Computed values

r²SCAN gives potassium silver carbonate (space group Ibca, #73) an effective mass of electrons of 2.50 m_0.